First-principles data

bare (001) surface of monoclinic WO3, etch step *OH + *OH → *O + H2O(g) (H2O forming from OH and a neighbouring OH; once the site has reacted with 2 HF), 1.08 nm² cell by HSE06-D3(BJ)//r2SCAN+rVV10 (remark: not checked against measurements; a better way to the gas may need less) -> E_des of the gaseous product 2.02 eV
hydrogen-passivated Si(100)-2×1 surface with one hydrogen atom on each dimer atom, etch step (*Si)2(*SiH)SiF + HF(g) + H2O(g) → (*Si)(*SiH)SiF2 + *SiH + H2O(g) (HF breaking the Si-Si back bond, with H2O as the proton's relay; doped with P; P in place of a subsurface Si, two bonds from the site), 1.18 nm² cell by r2SCAN+rVV10 (remark: not checked against measurements; a better way to the gas may need less; for very heavy doping, and the dopant's effect is uncertain by about 0.1 eV) -> desorption energy of the gas-phase product 0.41 eV
hydroxylated monoclinic HfO2(-111), with 2.3 terminal OH and 2.3 bridging OH per nm², reaction O-H* + Mn(EtCp)2 → O-Mn(EtCp)* + EtCpH (first ligand exchange), 1.31 nm² cell by HSE06-D3(BJ)//r2SCAN+rVV10 (remark: not checked against measurements) -> product desorption energy 0.60 eV
silanol-terminated SiO2(101) in the α-cristobalite structure, αOH = 4.9 OH/nm² (single silanols only), reaction O-H* + Co(acac)2 → O-Co(acac)* + Hacac (first ligand exchange), 1.63 nm² cell by rev-vdW-DF2//r2SCAN+rVV10 (remark: not checked against measurements) -> product desorption energy 0.90 eV
amorphous Al2O3 with 7.2 OH per nm², etch step *Al + *OH + HF(g) → *Al-F + H2O(g) (HF turning OH into H2O), 1.11 nm² cell by ωB97M-V//r2SCAN+rVV10 (remark: not checked against measurements; a better way to the gas may need less; one patch of a glass that a learned potential made; other bonds change too; the surface is metastable, as it has a lower form) -> E_des of the gaseous product 0.78 eV
otherwise clean AlN(10-10), reaction Ga(CH3)3(g) + NH2* → NH(Ga(CH3)2)* + CH4(g) (exchange with a surface group; the two bonds swap partners) at a surface Al atom, a neighbouring N bears H, 1.23 nm² cell by RPBE//r2SCAN+rVV10 (remark: not checked against measurements; includes a rearrangement after desorption; other bonds change too; the reference surface relaxed to a lower form; the surface rearranged as it relaxed) -> product desorption energy -1.04 eV